1. a-InGaZnO₄ (low density, 4.75 g/cc), O atom (bonded to 2 Ga and 1 Zn at 1.83 to 1.91 Å), defect-free, quenched sample 7: DFT (r2SCAN) (remark: such values missed their lab check; a learned potential made the glass) electric quadrupole coupling constant C_Q of the O-17 nucleus 4.80 MHz, EFG asymmetry parameter η 0.27